{"formula": "SrRuO3", "sg": "R-3c, No. 167", "xc": "DFT (r2SCAN)", "average on-site plus induced spin moment μ_s per Ru [μB]": 1.99}
{"formula": "K3AgMg2F9", "sg": "C2/m", "xc": "DFT (r2SCAN)", "average on-site plus induced spin moment μ_s per Ag [μB]": 1}
{"formula": "RbLi6IrO6", "sg": "R-3m", "xc": "DFT (r2SCAN)", "average on-site plus induced spin moment μ_s per Ir [μB]": 2}
{"formula": "NaAgZr2F11", "sg": "P-1, No. 2", "xc": "DFT (r2SCAN)", "average on-site plus induced spin moment μ_s per Ag [μB]": 1}
{"formula": "CaMn2Al9", "sg": "P6/mmm, No. 191", "xc": "DFT (r2SCAN)", "average on-site plus induced spin moment μ_s per Mn [μB]": 1.89}
{"formula": "YNi4Pd", "sg": "F-43m, No. 216", "xc": "DFT (r2SCAN)", "average on-site plus induced spin moment μ_s per Ni [μB]": 0.48}
{"formula": "CaCoZnP", "sg": "P4/nmm, No. 129", "xc": "DFT (r2SCAN)", "average on-site plus induced spin moment μ_s per Co [μB]": 0.48}
{"formula": "MoPd12Ga3", "sg": "P4/mmm", "xc": "DFT (r2SCAN)", "average on-site plus induced spin moment μ_s per Mo [μB]": 0.54}
{"formula": "SrCu4TiO(PO4)4", "sg": "P42_12, No. 90", "xc": "r2SCAN+U", "average on-site plus induced spin moment μ_s per Cu [μB]": 1}
{"formula": "PdAsO4", "sg": "C2/c, No. 15", "xc": "DFT (r2SCAN)", "average on-site plus induced spin moment μ_s per Pd [μB]": 1}
{"formula": "V2CrMn3", "sg": "P4/mmm, No. 123", "xc": "DFT (r2SCAN)", "remark": "may be wrong, to judge by measurements", "average on-site plus induced spin moment μ_s per V [μB]": 2.54, "average on-site plus induced spin moment μ_s per Cr [μB]": 3.23}
{"formula": "Cs2MoI6", "sg": "Fm-3m", "xc": "DFT (r2SCAN)", "average on-site plus induced spin moment μ_s per Mo [μB]": 2.03}